r2SCAN+rVV10 predicts that tricarbonyl(1,3-cyclohexadiene)ruthenium adsorbed on a full inhibitor layer of butylphosphonic acid (bound by BuPO3H2 + OH* → PC4H10O3* + H2O; 3.4 per nm²), less one molecule per cell, on OH-terminated amorphous SiO2 (4.1 OH nm⁻²) (1.45 nm² cell) (remark: one patch of a glass that a learned potential made; the slab has a lower form) has a shortest distance from the molecule's Ru to an inhibitor's O of 3.48 Å, a height of the precursor's Ru above the undisturbed layer's top heavy atom of -2.5 Å and a net Bader charge of the adsorbed molecule of 0.00 e.